{"formula": "NbMoSe2Te2", "sg": "P-6m2", "case": "substitutional Sb on the Nb site, sublattice concentration 1/4", "xc": "r2SCAN meta-GGA", "electronic density of states near the Fermi level (within about 0.4 eV) [states/eV per atom]": 0.425}